Simulation summary

Cd3Hg2S5 (R3m), Bi substituting for S (site 1 of 5), 20% Bi
functional: r2SCAN meta-GGA
computed HOMO-LUMO gap: 0.000 eV

(001)-oriented ε-Ti<sub>2</sub>N surface (P4<sub>2</sub>/mnm, No. 136), 7.5 Å thick
functional: DFT (PBEsol)
surface formation energy: 3.03 J/m²